slab of Si(110) whose top-layer atoms are each capped with one H, etch step (*Si)(*SiH)2SiH + MeOH(g) → (*Si)(*SiH)2Si(OCH3) + H2(g) (MeOH replacing H), periodic slab with a lateral area of 1.25 nm² by HSE06-D3(BJ)//r2SCAN+rVV10 with a ωB97M-V cluster correction (remark: not checked against measurements) → ΔE_ads prior to reaction (< 0 when bound) -0.22 eV, net energy change from isolated reactants to isolated products -0.66 eV, energy of reaction from infinitely separated reactants to surface-bound products prior to desorption -0.71 eV, desorption energy E_des of the volatile product 0.05 eV